First-principles data

- Sn₂Ge₂Si₉C (space group Cm): HSE06 energy of mixing from Ge4Si9C and Sn4Si9C in the Cm structure 9.270 meV/atom